DFT results

bare Pt(111) slab, tricarbonyl(trimethylenemethane)ruthenium adsorbed on a full inhibitor layer of bis(dimethylamino)dimethylsilane (bound by SiMe2(NMe2)2 → SiC6H17N2* + ½ H2; 1.2 per nm²), less one molecule per cell,, 1.67 nm² periodic slab model
functional: r2SCAN+rVV10
nearest-neighbour distance from the molecule's Ru to surface Pt: 2.57 Å
nearest-neighbour distance from the molecule's C to surface Pt: 2.01 Å
precursor Ru height above the top non-hydrogen atom of the undisturbed layer: -2.8 Å
Bader charge of the adsorbate: -0.09 e